DFT results

## bare Cu(111) vs. methylated amorphous SiO2 standing in for SiOCH, σ(Si-CH3) = 2.8 nm⁻², σ(OH) = 1.4 nm⁻², initial uptake of dimethylbis(methylcyclopentadienyl)hafnium with no inhibitor, precursor at 10 Pa
transition-state theory on optB88-vdW//r2SCAN+rVV10 (no better than guessing on published processes) results
remark: r2SCAN+rVV10 missed its lab check on sticking probabilities; first steps on ideal surfaces, not a film's selectivity; one patch of a glass that a learned potential made; the limits are for a further step that takes 1 s or no time; the slab may have a lower form; this approach missed its lab check on selectivity; uptake on Cu(111) may be too high
log10 uptake-rate ratio, Cu(111) over SiOCH, at 150 °C (lower bound): -8.8
log10 uptake-rate ratio, Cu(111) over SiOCH, at 250 °C (lower bound): -7.0
log10 uptake-rate ratio, Cu(111) over SiOCH, at 350 °C (lower bound): -5.5
upper end of the range of log10(rate on Cu(111) / rate on SiOCH) for uptake at 150 °C: -5.3
upper end of the range of log10(rate on Cu(111) / rate on SiOCH) for uptake at 250 °C: -4.5
upper end of the range of log10(rate on Cu(111) / rate on SiOCH) for uptake at 350 °C: -3.8